DFT results

DFT-LDA predicts that ZrTiTe₄ (space group P2/m, No. 10) (-1% uniaxial deformation along [001]) has a mean atomic volume of 26.6 A^3/atom.
r²SCAN predicts that Mn₄GeTe₅ (space group R3̄m, No. 166) (remark: not the ground state) has an aggregate shear-wave velocity VS of 2.303 km s⁻¹ and a θD from the mean sound velocity of 258.7 K.